formula & system & theory & remark & absolute VBM position (referenced to the vacuum above) [eV] & CBM energy referenced to the top-surface vacuum level [eV] \\
\hline
monolayer H-MoTe2 on a polar monolayer of CuInP2S6 & √3×√3 on 1×1 cells, rotated by 30°, the polar layer strained to fit, the polar layer's dipole away from H-MoTe2, which lies on its side without the Cu & optB86b-vdW & not checked against measurements & -5.047 & -4.622 \\
a 5-layer stack of WS2 in AbA BcB CbC BcB CaC stacking & sites lettered from the bottom, anions in capitals & LDA & not checked against measurements & -5.368 & -4.428 \\